First-principles data

With ωB97M-V/SMD//B3LYP-D4 with no outer waters, we obtain for the uncharged aqueous species [MoO(H₂O₂)(O₂)₂(H₂O)] (roughly pentagonal bipyramidal, singlet, ligand bound by 4 O and 1 OH, protonated at O and coordinated O; ligand, in any protonation state: peroxide) a HOMO energy of -9.868 eV, a LUMO energy (may be a diffuse state) of -0.041 eV, an implicit solvation energy of -138.2 kJ mol⁻¹ and a molecular dipole moment of 10.68 D. Calculations on [MoO₄]²⁻ dissolved in water (tetrahedral, spin multiplicity 1) with ωB97M-V/SMD//B3LYP-D4 with no outer waters yield a HOMO energy of -9.638 eV, a LUMO energy (may be a diffuse state) of 1.028 eV, an implicit solvation energy of -935.3 kJ mol⁻¹ and an electric dipole moment μ (centre-of-mass origin) of 0.01 D. Calculations on [In(C₂H₃O₂)(H₂O)₅]²⁺(aq) (octahedral, singlet, ligand bound by 1 carboxyl O; ligand, in any protonation state: acetate) with ωB97M-V/SMD//B3LYP-D4 with no outer waters yield a HOMO energy of -10.729 eV, a LUMO energy (may be a diffuse state) of -0.050 eV, an implicit solvation energy of -968.3 kJ mol⁻¹ and an electric dipole moment μ (centre-of-mass origin) of 13.47 D. Calculations on [Cd(C₃H₄N₂)(OH)(H₂O)₄]⁺(aq) (octahedral, singlet, ligand bound by 1 ring N, protonated at ring N; ligand, in any protonation state: imidazole) with ωB97M-V/SMD//B3LYP-D4 with no outer waters yield a HOMO energy of -9.310 eV, a LUMO energy (may be a diffuse state) of 0.491 eV, an implicit solvation energy of -332.7 kJ mol⁻¹ and an electric dipole moment μ (centre-of-mass origin) of 10.22 D. Calculations on the singly charged C₂F₃O₂ anion in the aqueous phase (singlet; ligand, in any protonation state: trifluoroacetate) with ωB97M-V/SMD//B3LYP-D4 with no outer waters yield a HOMO energy of -10.246 eV, a LUMO energy (may be a diffuse state) of 1.077 eV, an implicit solvation energy of -242.4 kJ mol⁻¹ and an electric dipole moment μ (centre-of-mass origin) of 6.32 D. Calculations on aqueous [SiO2(C2H3O2)(OH)]²⁻ (tetrahedral, singlet, ligand bound by 1 carboxyl O; ligand, in any protonation state: acetate) with ωB97M-V/SMD//B3LYP-D4 with no outer waters yield a HOMO energy of -8.860 eV, a LUMO energy (may be a diffuse state) of 0.959 eV, an implicit solvation energy of -928.2 kJ mol⁻¹ and an electric dipole moment μ (centre-of-mass origin) of 6.48 D. With ωB97M-V/SMD//B3LYP-D4 with no outer waters, we obtain for aqueous [Ni(H3SiO4)2(H2O)4] (octahedral, triplet, ligand bound by 1 O and 1 OH, protonated at O ×5 and coordinated O; ligand, in any protonation state: silicate) a HOMO energy of -10.137 eV, a LUMO energy (may be a diffuse state) of 0.452 eV, an implicit solvation energy of -264.2 kJ mol⁻¹ and a molecular dipole moment of 22.40 D. With ωB97M-V/SMD//B3LYP-D4 with no outer waters, we obtain for [NbO(O₂)(OH)₃(H₂O)]²⁻ dissolved in water (distorted pentagonal bipyramidal, singlet, ligand bound by 2 O; ligand, in any protonation state: peroxide) a HOMO energy of -8.540 eV, a LUMO energy (may be a diffuse state) of 0.916 eV, an implicit solvation energy of -963.4 kJ mol⁻¹ and an electric dipole moment μ (centre-of-mass origin) of 9.11 D. With ωB97M-V/SMD//B3LYP-D4 with no outer waters, we obtain for aqueous [GeF(OH)4]⁻ (trigonal bipyramidal, singlet) a HOMO energy of -10.603 eV, a LUMO energy (may be a diffuse state) of 0.686 eV, an implicit solvation energy of -304.4 kJ mol⁻¹ and an electric dipole moment μ (centre-of-mass origin) of 7.43 D. With ωB97M-V/SMD//B3LYP-D4 with no outer waters, we obtain for [Ni(C₂H₂N₃)(H₂O)₅]⁺(aq) (octahedral, triplet, ligand bound by 1 ring N; ligand, in any protonation state: 1,2,4-triazole) a HOMO energy of -9.452 eV, a LUMO energy (may be a diffuse state) of 0.505 eV, an implicit solvation energy of -364.0 kJ mol⁻¹ and an electric dipole moment μ (centre-of-mass origin) of 13.38 D. Calculations on [Ga(C₂H₇NO)(H₂O)₄]3+ (solvent: water) (octahedral, singlet, ligand bound by 1 alcohol OH and 1 amine N, protonated at coordinated alcohol O; ligand, in any protonation state: ethanolamine) with ωB97M-V/SMD//B3LYP-D4 with no outer waters yield a HOMO energy of -11.982 eV, a LUMO energy (may be a diffuse state) of 0.140 eV, an implicit solvation energy of -1894.0 kJ mol⁻¹ and an electric dipole moment μ (centre-of-mass origin) of 7.62 D. Calculations on the uncharged aqueous species [Pb(C₃H₂O₄)(H₂O)₃] (distorted seesaw, singlet, ligand bound by 1 carboxyl O; ligand, in any protonation state: malonate) with ωB97M-V/SMD//B3LYP-D4 with no outer waters yield a HOMO energy of -9.754 eV, a LUMO energy (may be a diffuse state) of 0.634 eV, an implicit solvation energy of -239.1 kJ mol⁻¹ and a molecular dipole moment of 19.67 D. With ωB97M-V/SMD//B3LYP-D4 with no outer waters, we obtain for [In(C₃H₄N₂)(OH)(H₂O)₄]²⁺(aq) (octahedral, singlet, ligand bound by 1 ring N, protonated at ring N; ligand, in any protonation state: imidazole) a HOMO energy of -9.609 eV, a LUMO energy (may be a diffuse state) of 0.094 eV, an implicit solvation energy of -867.2 kJ mol⁻¹ and an electric dipole moment μ (centre-of-mass origin) of 7.00 D. Calculations on aqueous [Hf(C2H3O2)2(OH)2(H2O)2] (pentagonal bipyramidal, singlet, ligand bound by 3 carboxyl O; ligand, in any protonation state: acetate) with ωB97M-V/SMD//B3LYP-D4 with no outer waters yield a HOMO energy of -10.516 eV, a LUMO energy (may be a diffuse state) of 0.699 eV, an implicit solvation energy of -125.1 kJ mol⁻¹ and a molecular dipole moment of 4.49 D. Calculations on [Fe(H₂P₂O₇)(H₂O)₄]⁺(aq) (octahedral, sextet, ligand bound by 2 phosphoryl O, protonated at phosphoryl O ×2; ligand, in any protonation state: pyrophosphate) with ωB97M-V/SMD//B3LYP-D4 with no outer waters yield a HOMO energy of -11.146 eV, a LUMO energy (may be a diffuse state) of -1.941 eV, an implicit solvation energy of -432.6 kJ mol⁻¹ and an electric dipole moment μ (centre-of-mass origin) of 22.57 D. Calculations on the uncharged aqueous species [Cu(CH₂N₅)(OH)(H₂O)₃] (square pyramidal, doublet, ligand bound by 1 ring N; ligand, in any protonation state: 5-aminotetrazolate) with ωB97M-V/SMD//B3LYP-D4 with no outer waters yield a HOMO energy of -8.784 eV, a LUMO energy (may be a diffuse state) of -0.361 eV, an implicit solvation energy of -135.5 kJ mol⁻¹ and a molecular dipole moment of 3.18 D. With ωB97M-V/SMD//B3LYP-D4 with no outer waters, we obtain for [Zr(C₃H₃O₄)(OH)(H₂O)₅]²⁺(aq) (dodecahedral, singlet, ligand bound by 2 carboxyl O, protonated at carboxyl O; ligand, in any protonation state: malonate) a HOMO energy of -10.728 eV, a LUMO energy (may be a diffuse state) of 0.362 eV, an implicit solvation energy of -994.0 kJ mol⁻¹ and an electric dipole moment μ (centre-of-mass origin) of 22.81 D. Calculations on [WO₂(HPO₄)(H₂PO₄)(OH)(H₂O)]²⁻ dissolved in water (distorted octahedral, singlet, ligand bound by 2 phosphoryl O, protonated at phosphoryl O ×3; ligand, in any protonation state: phosphate) with ωB97M-V/SMD//B3LYP-D4 with no outer waters yield a HOMO energy of -10.003 eV, a LUMO energy (may be a diffuse state) of 0.773 eV, an implicit solvation energy of -781.2 kJ mol⁻¹ and an electric dipole moment μ (centre-of-mass origin) of 16.33 D. Calculations on aqueous C7H5O3⁻ (singlet, protonated at phenolic O; ligand, in any protonation state: salicylate) with ωB97M-V/SMD//B3LYP-D4 with no outer waters yield a HOMO energy of -8.452 eV, a LUMO energy (may be a diffuse state) of 1.069 eV, an implicit solvation energy of -244.0 kJ mol⁻¹ and an electric dipole moment μ (centre-of-mass origin) of 10.91 D. With ωB97M-V/SMD//B3LYP-D4 with no outer waters, we obtain for [WO₂(C₄H₃O₆)(OH)(H₂O)]²⁻ dissolved in water (distorted octahedral, singlet, ligand bound by 1 alcohol O and 1 carboxyl O, protonated at alcohol O; ligand, in any protonation state: L-tartrate) a HOMO energy of -9.692 eV, a LUMO energy (may be a diffuse state) of 0.872 eV, an implicit solvation energy of -770.5 kJ mol⁻¹ and an electric dipole moment μ (centre-of-mass origin) of 12.61 D. Calculations on aqueous [Cr(NH3)6]³⁺ (octahedral, quartet) with ωB97M-V/SMD//B3LYP-D4 with no outer waters yield a HOMO energy of -11.913 eV, a LUMO energy (may be a diffuse state) of 0.413 eV, an implicit solvation energy of -1803.4 kJ mol⁻¹ and an electric dipole moment μ (centre-of-mass origin) of 0.02 D. With ωB97M-V/SMD//B3LYP-D4 with no outer waters, we obtain for [Ga(C₂H₃N₃)₂(H₂O)₄]3+ (solvent: water) (octahedral, singlet, ligand bound by 2 ring N, protonated at ring N ×2; ligand, in any protonation state: 1,2,4-triazole) a HOMO energy of -11.020 eV, a LUMO energy (may be a diffuse state) of 0.304 eV, an implicit solvation energy of -1631.5 kJ mol⁻¹ and an electric dipole moment μ (centre-of-mass origin) of 5.00 D. With ωB97M-V/SMD//B3LYP-D4 with no outer waters, we obtain for the aqueous [VF₆]⁻ ion (octahedral structure, 2S + 1 = 1) a HOMO energy of -13.210 eV, a LUMO energy (may be a diffuse state) of -2.510 eV, an implicit solvation energy of -196.4 kJ mol⁻¹ and an electric dipole moment μ (centre-of-mass origin) of 0.00 D. Calculations on aqueous [Ga(H2NSO3)(H2O)5]²⁺ (octahedral, singlet, ligand bound by 1 sulfuryl O; ligand, in any protonation state: sulfamate) with ωB97M-V/SMD//B3LYP-D4 with no outer waters yield a HOMO energy of -11.201 eV, a LUMO energy (may be a diffuse state) of 0.175 eV, an implicit solvation energy of -1025.7 kJ mol⁻¹ and an electric dipole moment μ (centre-of-mass origin) of 21.47 D. With ωB97M-V/SMD//B3LYP-D4 with no outer waters, we obtain for [Co(NCS)(H₂O)₅]⁺(aq) (octahedral, quartet, ligand bound by 1 N; ligand, in any protonation state: thiocyanate) a HOMO energy of -8.580 eV, a LUMO energy (may be a diffuse state) of 0.399 eV, an implicit solvation energy of -391.0 kJ mol⁻¹ and an electric dipole moment μ (centre-of-mass origin) of 19.35 D. With ωB97M-V/SMD//B3LYP-D4 with no outer waters, we obtain for the aqueous [PbF₂(OH)]⁻ ion (singlet, trigonal-pyramidal structure) a HOMO energy of -9.313 eV, a LUMO energy (may be a diffuse state) of 1.075 eV, an implicit solvation energy of -326.8 kJ mol⁻¹ and an electric dipole moment μ (centre-of-mass origin) of 12.19 D. With ωB97M-V/SMD//B3LYP-D4 with no outer waters, we obtain for aqueous [Au(C3H4N2)(H2O)]⁺ (linear, singlet, ligand bound by 1 ring N, protonated at ring N; ligand, in any protonation state: pyrazole) a HOMO energy of -9.859 eV, a LUMO energy (may be a diffuse state) of 0.656 eV, an implicit solvation energy of -251.7 kJ mol⁻¹ and an electric dipole moment μ (centre-of-mass origin) of 3.94 D. With ωB97M-V/SMD//B3LYP-D4 with no outer waters, we obtain for the uncharged aqueous species [RuO(O₂)(OH)₂(H₂O)] (trigonal bipyramidal, triplet, ligand bound by 1 O; ligand, in any protonation state: peroxide) (remark: a ligand is largely a radical, so the oxidation state is only formal) a HOMO energy of -9.227 eV, a LUMO energy (may be a diffuse state) of -1.461 eV, an implicit solvation energy of -157.1 kJ mol⁻¹ and a molecular dipole moment of 14.56 D. With ωB97M-V/SMD//B3LYP-D4 with no outer waters, we obtain for the uncharged aqueous species [Au(NO₃)(H₂O)] (linear, singlet, ligand bound by 1 O; ligand, in any protonation state: nitrate) a HOMO energy of -9.849 eV, a LUMO energy (may be a diffuse state) of 0.547 eV, an implicit solvation energy of -94.8 kJ mol⁻¹ and a molecular dipole moment of 13.67 D. With ωB97M-V/SMD//B3LYP-D4 with no outer waters, we obtain for [Fe(OH)(H₂O)₅]²⁺(aq) (geometry: octahedral, multiplicity: 6) a HOMO energy of -11.289 eV, a LUMO energy (may be a diffuse state) of -1.520 eV, an implicit solvation energy of -934.3 kJ mol⁻¹ and an electric dipole moment μ (centre-of-mass origin) of 4.83 D. Calculations on aqueous [Cu(CN)2(H2O)2]⁻ (roughly seesaw, singlet, ligand bound by 2 C; ligand, in any protonation state: cyanide) with ωB97M-V/SMD//B3LYP-D4 with no outer waters yield a HOMO energy of -8.628 eV, a LUMO energy (may be a diffuse state) of 1.025 eV, an implicit solvation energy of -258.2 kJ mol⁻¹ and an electric dipole moment μ (centre-of-mass origin) of 5.58 D. With ωB97M-V/SMD//B3LYP-D4 with no outer waters, we obtain for the aqueous [B(C₂O₄)(OH)₂]⁻ ion (tetrahedral, singlet, ligand bound by 2 carboxyl O; ligand, in any protonation state: oxalate) a HOMO energy of -10.337 eV, a LUMO energy (may be a diffuse state) of 0.809 eV, an implicit solvation energy of -250.0 kJ mol⁻¹ and an electric dipole moment μ (centre-of-mass origin) of 6.16 D.